When LiSrBi (P4/nmm) is calculated with DFT-HSE06, the formation energy per atom is -0.96 eV/atom.
We ran DFT-r2SCAN on SrOI2 (R3m) and found that its formation energy per atom is -1.57 eV/atom.
When cubic Ga4SiS4 (Pa-3) is calculated with r²SCAN+rVV10, the formation energy per atom is -0.67 eV/atom.
When CaLa2Si2Te2 (R-3m) is calculated with DFT-r2SCAN, the formation energy per atom is -1.40 eV/atom.
When rhombohedral LaCd2SbO6 (R3) is calculated with DFT-HSE06, the formation energy per atom is -1.86 eV/atom.
When trigonal TlLuW2O8 (P-3m1) is calculated with DFT-r2SCAN, the formation energy per atom is -2.52 eV/atom.
We ran DFT-PBEsol on triclinic KHCO3 (potassium bicarbonate) (P1) and found that its formation energy per atom is -1.59 eV/atom.
We ran DFT-r2SCAN on Ba3Ni4P4H2 (P4/mmm) and found that its formation energy per atom is -0.80 eV/atom.